{"formula": "Fe2Pt2NiAuCu2", "sg": "P-4m2", "case": "2 + 2 superlattice", "xc": "SevenNet-l3i5 (machine-learned potential)", "enthalpy of formation [eV/atom]": -0.13}
{"formula": "PtPdV", "sg": "No. 59", "case": "2/2 superlattice", "xc": "DFT (LDA)", "enthalpy of formation [eV/atom]": -0.46}
{"formula": "AgRu₄MoNbTi", "sg": "No. 123", "case": "1/1 superlattice", "xc": "MS-PBEl", "enthalpy of formation [eV/atom]": -0.12}
{"formula": "GaIr₂W", "sg": "No. 123", "xc": "DFT-HSE06", "remark": "doubtful: it includes the strain energy of another functional's geometry", "enthalpy of formation [eV/atom]": -0.49}
{"formula": "Ga₃In₃As₂Sb₄", "sg": "No. 21", "case": "1/1 superlattice", "xc": "DFT-r2SCAN", "enthalpy of formation [eV/atom]": 0.03}
{"formula": "GaLi₂Rh", "sg": "No. 11", "xc": "PET-OMAD-S (machine-learned potential)", "enthalpy of formation [eV/atom]": -0.42}
{"formula": "MnSeS", "sg": "No. 156", "case": "3/3 superlattice", "xc": "rev-vdW-DF2", "enthalpy of formation [eV/atom]": -0.57}
{"formula": "Y2Si3Ge3", "sg": "C2/m", "case": "2 + 2 superlattice", "xc": "r²SCAN+SOC", "enthalpy of formation [eV/atom]": -0.41}
{"formula": "CVMo", "sg": "No. 164", "case": "2/2 superlattice", "xc": "PET-MAD-S 1.6 (machine-learned potential)", "enthalpy of formation [eV/atom]": -0.36}
{"formula": "Bi₂Sn₂InTl", "sg": "No. 6", "case": "2/2 superlattice", "xc": "optB86b-vdW", "remark": "doubtful: it includes the strain energy of another functional's geometry", "enthalpy of formation [eV/atom]": 0.03}
{"formula": "Ag₄SiGeS₂Te₄", "sg": "No. 8", "case": "2/2 superlattice", "xc": "optB88-vdW", "remark": "doubtful: it includes the strain energy of another functional's geometry", "enthalpy of formation [eV/atom]": -0.07}
{"formula": "Mo₂Ti₂GeSi", "sg": "No. 99", "xc": "r²SCAN+rVV10", "remark": "doubtful: it includes the strain energy of another functional's geometry", "enthalpy of formation [eV/atom]": -0.28}
{"formula": "Ni₂Cr₂WMo", "sg": "No. 51", "case": "2/2 superlattice", "xc": "r²SCAN-L", "remark": "doubtful: it includes the strain energy of another functional's geometry", "enthalpy of formation [eV/atom]": 0.08}
{"formula": "Al₄RhPd", "sg": "No. 123", "case": "1/1 superlattice", "xc": "DFT-r2SCAN", "enthalpy of formation [eV/atom]": -0.68}
{"formula": "SnPb₃Se₂S₂", "sg": "No. 25", "case": "1/1 superlattice", "xc": "DFT (LDA)", "remark": "doubtful: it includes the strain energy of another functional's geometry", "enthalpy of formation [eV/atom]": -0.50}
{"formula": "ZrNi2SiGe", "sg": "I4mm", "case": "1 + 1 superlattice", "xc": "DFT-HSE06", "remark": "doubtful: it includes the strain energy of another functional's geometry", "enthalpy of formation [eV/atom]": -0.76}
{"formula": "Y₂C₃N₆", "sg": "No. 12", "xc": "PET-OMAD-S (machine-learned potential)", "enthalpy of formation [eV/atom]": -0.88}
{"formula": "SrYLuH8", "sg": "Pmmm", "case": "1 + 1 superlattice", "xc": "rSCAN", "remark": "doubtful: it includes the strain energy of another functional's geometry", "enthalpy of formation [eV/atom]": -0.50}
{"formula": "AuHf₃", "sg": "No. 123", "xc": "PET-OMat-S (machine-learned potential)", "enthalpy of formation [eV/atom]": -0.31}
{"formula": "SnCu₃", "sg": "No. 194", "measured": "SnCu3 (phase not stated): formation enthalpy -8 kcal/mol, or -0.0867 eV/atom", "xc": "DFT-PBEsol", "enthalpy of formation [eV/atom]": -0.03}
{"formula": "ZnAlAu", "sg": "No. 123", "case": "4/4 superlattice", "xc": "DFT-r2SCAN", "enthalpy of formation [eV/atom]": -0.32}
{"formula": "Y₂CS", "sg": "No. 160", "xc": "DFT-PBEsol", "enthalpy of formation [eV/atom]": -1.29}
{"formula": "Nb2CrIr", "sg": "P4/mmm", "xc": "MACE-MPA-0 (machine-learned potential)", "enthalpy of formation [eV/atom]": -0.21}
{"formula": "Ti3Sn", "sg": "Pmmn", "xc": "MS-B86bl", "remark": "doubtful: it includes the strain energy of another functional's geometry", "enthalpy of formation [eV/atom]": -0.34}
{"formula": "NbAs", "sg": "I41md", "xc": "DFT-r2SCAN", "enthalpy of formation [eV/atom]": -0.80}
{"formula": "InKAs", "sg": "No. 12", "xc": "DFT-r2SCAN", "enthalpy of formation [eV/atom]": -0.58}
{"formula": "Ba₂CPNIBr", "sg": "No. 8", "case": "1/1 superlattice", "xc": "PET-OMat-S (machine-learned potential)", "enthalpy of formation [eV/atom]": -1.24}
{"formula": "V2RuPt", "sg": "Pmmm", "case": "1 + 1 superlattice", "xc": "DFT-r2SCAN", "enthalpy of formation [eV/atom]": -0.39}
{"formula": "Nb₄Te₄SeS", "sg": "No. 8", "case": "1/1 superlattice", "xc": "WC", "remark": "doubtful: it includes the strain energy of another functional's geometry", "enthalpy of formation [eV/atom]": -0.67}
{"formula": "AlInZrTa", "sg": "No. 99", "xc": "DFT-HSE06", "enthalpy of formation [eV/atom]": -0.26}
{"formula": "Zn₃Cd₃Se₂Te₄", "sg": "No. 6", "xc": "DFT-r2SCAN", "enthalpy of formation [eV/atom]": -0.61}
{"formula": "HfGaSn2", "sg": "I4/mmm", "xc": "PET-OMAD-S (machine-learned potential)", "enthalpy of formation [eV/atom]": -0.20}